Simulation summary

DFT-r2SCAN predicts that InSe (I4/mmm) has a density of 6.43 g/cm³, an energy above competing phases of 76 meV/atom, a cohesive energy of 3.07 eV/atom and a states at Fermi level of 0.04 per eV per atom. In experiments on InSe (phase not stated), the density is 5.55 g/cm³.
DFT-r2SCAN predicts that CuIr2O5 (P2/m) has a density of 10.09 g/cm³, an energy above competing phases of 54 meV/atom, a cohesive energy of 4.89 eV/atom and a states at Fermi level of 0.46 per eV per atom.